[r²SCAN] In-Zn-O in the amorphous phase (In:Zn at. ratio 2:1), Zn atom (bonded to 4 O; 2.47 Å from the defect) at interstitial H (charge -1; as a hydroxyl; nearest metals Zn at 2.5 Å, In at 2.6 Å, In at 2.6 Å, Zn at 2.7 Å and In at 2.9 Å) (remark: such values missed their lab check; a learned potential made the glass; it may ionize in a larger cell; metals trap two of the electrons, and in HSE06 such forms are almost never as stable as charge +1; includes a lasting rearrangement of the glass): ⁶⁷Zn C_Q = 19.0 MHz, asymmetry parameter η of the electric field gradient tensor = 0.85
[r²SCAN] Ti at the Σ5 (001) twist grain boundary in fcc Ir, 1.35 solute atoms per nm² (remark: this method missed its lab check): impurity segregation energy at its preferred segregation site, relative to its preferred site in bulk iridium (negative if bound) = -0.19 eV
[PBEsol] hydroxylated α-cristobalite SiO2(101) (single silanols, 4.9 OH/nm²), band of the O-H stretch of OH bonded to Ga and Si (one mode per cell) at the reacting site after the step Ga-O-H* + HfCl4 → Ga-O-HfCl3* + HCl (earlier: GaMe3 binds at O-H and loses Me as CH4, then H2O replaces the grafted group's Me with OH, releasing CH4 (twice)), 1.6 nm² cell (remark: not checked against measurements; another conformer than in r2SCAN+rVV10; the product may have lower forms): IR intensity per cell from the dynamic dipole normal to the surface = 31 km/mol
[r²SCAN] gallium phosphide, Vac_P–N_P center, charge +1, C1 symmetry, local vibrational mode: the 3rd highest of 3: harmonic wavenumber shift Δν for ¹⁵N-for-¹⁴N substitution at the defect's nitrogen atom = -12.5 cm⁻¹
[r²SCAN] In-Ga-O in the amorphous phase (In:Ga at. ratio 1:1), In atom (bonded to 5 O; 3.63 Å from the defect) at interstitial H (charge +1; as a hydroxyl; nearest metals Ga at 2.4 Å, In at 2.6 Å, In at 2.6 Å, In at 2.7 Å and In at 2.9 Å) (remark: such values missed their lab check, which had only other elements; a learned potential made the glass): ¹¹⁵In quadrupolar coupling constant C_Q = -166 MHz, asymmetry parameter η of the electric field gradient tensor = 0.39
[optB88-vdW//rev-vdW-DF2] Rh(CH3C(O)CHC(CH2)O)(CO)2* → Rh(CO)2* + CH3C(O)CHC(CH2)O* on Rh(100) (remark: this method puts whole depositions too far uphill): ΔrE for separately adsorbed species = -0.14 eV
[PBEsol ΔSCF on HSE06 geometries] amorphous Al2O3 on amorphous InGaZn4O7, O atom (bonded to 3 Zn at 1.97 to 2.10 Å and 1 In at 2.10 Å; 2.9 Å from the defect's centre; 2.9 Å into the amorphous InGaZn4O7 from the interface) at an O vacancy with added N (charge -1; 2.1 Å into the amorphous InGaZn4O7 from the interface) in a stack (remark: atoms' shifts narrowly missed their lab check; one small model of the interface): defect-induced shift in the O 1s binding energy of the same atom = -0.58 eV, ΔEB^initial(O 1s) vs. the same atom without the defect = -0.49 eV, screening part of the defect-induced O 1s core-level shift (same atom, with vs. without the defect) = -0.09 eV
[HSE06] silicon, C_i–Al_Si center, net spin 0 μB at charge +1 and 1 μB at charge 0, in a metastable form at charge 0 (remark: it has rearranged away from the named sites; the same atoms are lower as another defect; such barriers missed their lab check, and real ones can be far lower): ΔEb for e⁻ capture (Marcus), initial charge state +1 = 1.33 eV, Eb (Marcus), hole capture, q = 0 = 1.38 eV
[r²SCAN on r²SCAN+rVV10 geometries] clean AlN(10-10) slab, F atom (bonded to C; one of 2 alike) of intact adsorbed CF2, coverage 1.08 per nm² (remark: at best metastable, as a reacted form is lower): net Bader charge of the fluorine atom in the ground state = -0.69 e, q_Bader(F) with the core hole (hole charge included) = 0.04 e, Bader electron gain ΔN of the adsorbate in response to core ionization (overestimates the transferred charge) = 0.33
[HSE06 on r²SCAN geometries] amorphous In-Ga-Zn oxide (In:Ga:Zn = 3:1:2), In atom (bonded to 6 O; 3.92 Å from the defect) at an O vacancy holding two H (charge 0; as two H on metals; the missing O was bonded to 2 In, 1 Ga and 1 Zn; nearest metals In at 2.0 Å, In at 2.2 Å, Ga at 2.3 Å, Zn at 2.8 Å and Ga at 3.3 Å) (remark: such values missed their lab check, which had only other elements; a learned potential made the glass; includes a lasting rearrangement of the glass): ¹¹⁵In quadrupolar coupling constant C_Q = 269 MHz
[r²SCAN+rVV10//rev-vdW-DF2] Al(C2H5)3* on Al-terminated RuAl(100) precovered by CO* at 7.4 nm⁻², 1.07 nm² cell (remark: the same calculation in rev-vdW-DF2 missed its lab check on clean surfaces; the layer rearranges into a lower form than its reference; it binds differently on the clean surface): ΔΔE_ads vs. clean surface (positive = weaker binding) = 0.46 eV
[r²SCAN with a full core hole] amorphous In-Ga-Zn oxide (In:Ga:Zn = 5:1:6), O atom (neighbours In at 2.06 Å (which has 5 O), In at 2.07 Å (6 O), In at 2.11 Å (6 O)), defect-free, quenched sample 6, 1 eV broadening, energy scale calibrated to ZnO's measured peak (remark: not checked against measurements; a learned potential made the glass): O K-edge XAS peak cross-section (1st of 3 peaks) = 0.88 Mb, O K-edge absorption cross section at the 2nd of 3 peaks = 0.73 Mb, photoabsorption cross-section σ at the 3rd of 3 O K-edge peaks = 0.42 Mb
[r²SCAN+rVV10] hydroxylated monoclinic HfO2(001), with 7.6 bridging OH per nm², reaction O-H* + O-SiH(NMe2)2* → (O)2SiH(NMe2)* + HNMe2 (later ligand exchange; following O-H* + SiH(NMe2)3 → O-SiH(NMe2)2* + HNMe2; the grafted Si is bonded to one O of the surface), 1.06 nm² cell (remark: so low a frequency is only rough): lower bound on the magnitude of the TS imaginary frequency = 66 cm⁻¹
[detailed balance with unit sticking on optB88-vdW//rev-vdW-DF2] Al(CH3)2F on Al-terminated NiAl(100) (remark: the same calculation in rev-vdW-DF2 missed its lab check on binding energies; some starts fell apart, so it may be short-lived): base-10 logarithm of the desorption rate constant in s⁻¹ at 200 °C = -2.6, base-10 logarithm of the desorption rate constant in s⁻¹ at 300 °C = 0.8, base-10 logarithm of the desorption rate constant in s⁻¹ at 400 °C = 3.1
[r²SCAN+rVV10] GaN(0001) surface with 3/4 ML OH and 1/4 ML H2O atop the surface Ga atoms, etch step *Ga + *OH + HCl(g) + H2O(g) → *Ga-Cl + H2O(g) + H2O(g) (HCl turning OH into H2O, with H2O as the proton's relay), 1.05 nm² cell (remark: not checked against measurements; a barrierless path may exist; the polar slab has an unscreened field; the saddle may be that of another motion; the surface is metastable, as it has a lower form): barrier height above an intermediate = 0.63 eV, transition state energy with respect to the separated reactants = -1.02 eV, activation energy of the reverse reaction, measured from an intermediate = 0.57 eV
[CCSD(T)//ωB97X-D3(BJ)] WH2F4 + SiH4 → WH3F3 + SiH3F (gas-phase ligand exchange) (remark: not checked against measurements): H(products) − H(reactants) at 298 K = -49.1 kJ/mol
[LAK on r²SCAN+rVV10 geometries] 2H-WS2 (P63/mmc) with 6.25% of the S atoms replaced by F (2.3×10²¹ cm⁻³), bulk layered crystal, periodic array of neutral dopants, at the undoped r2SCAN+rVV10 lattice, site symmetry m, no spin-orbit coupling (remark: not checked against measurements; another form is close in energy, and other methods may prefer it): total magnetic moment per dopant = 1 μB, local magnetic moment of F = 0.06 μB, magnetization on the sites adjacent to F = 0.83 μB
[optB88-vdW//rev-vdW-DF2] reaction Si3H8* → SiH3SiHSiH3* + H* on Si-terminated CoSi2(111) precovered with 2.7 Me-amd per nm², 1.49 nm² cell, Me-amd: N,N'-dimethylacetamidinate (remark: not checked against measurements; the layer rearranges into a lower form than its reference; the layer has a lower arrangement that the search missed): ΔrE for separately adsorbed species = -0.15 eV
[ωB97M-V/SMD//B3LYP-D4] the second transition state in the aqueous cleavage of the Si-N bond of SiF3-N(SiH3)2 (a cluster model of silicon nitride) by H3PO4, 6 further explicit waters, etchant at 1 mol/L, associative path; at this point: H transfer: Si-N Wiberg bond order (bond to the leaving group) = 0.61, central Si atomic charge (IAO) = 1.98 e, IAO charge on the leaving N = -1.21 e
[HSE06 at r²SCAN's lattice] A-lanthanum oxide, O_i–Zr_La center, charge +1, at a 6-fold site of O, C1 symmetry: oxygen–oxygen bond distance in the defect centre = 1.434 Å
[CCSD(T)//ωB97X-D3(BJ)] gas-phase reaction e + TiF4(PH3) → TiF3(PH3) + F⁺ + 2e (remark: not checked against measurements; some of this molecule's thresholds have a large triples correction): 0 K thermochemical threshold energy = 22.88 eV
[r²SCAN] H interstitial in amorphous In-Al-O (In:Al = 2:1), charge -1, with H bonded to In at 1.82 Å, In at 2.01 Å, and 2.37 Å from the nearest O (remark: a learned potential made the glass; this method's wavenumbers just missed their lab check): top harmonic frequency among the H vibrations = 1455 cm⁻¹, net charge on H by Bader partitioning = -0.41 e
[r²SCAN] cubic boron arsenide [F-43m], C_As–Be_B center, in its lowest form at each charge (remark: the pair may not be bound; not checked against measurements): relaxation volume in charge state -2 with the Fermi level at the valence band maximum = -10.7 Å³, Ω_rel for q = -2 with EF at the conduction-band minimum = -8.5 Å³, slope of defect formation energy vs. (001) biaxial tensile strain, charge state -2, Fermi level at VBM = 145 meV/%, minimum ∂E_form/∂ε over orientations, uniaxial tension along [110] with lateral relaxation, charge state -2, Fermi level at Ev = 60 meV/%, upper limit over orientations of the formation energy vs. tensile strain slope, uniaxial stress along [110], charge -2, Fermi energy at the valence band edge = 82 meV/%
[r²SCAN+rVV10] clean (110) surface of Ta, reaction WF5* → WF4* + F* (further dissociation; following WF6 → WF5* + F*; the grafted W is bonded to four Ta of the surface), 1.23 nm² cell (remark: the starting surface has a lower form): R(W-F) in the transition-state geometry, bond broken = 2.16 Å, lower bound on ν_imag at the transition state = 27 cm⁻¹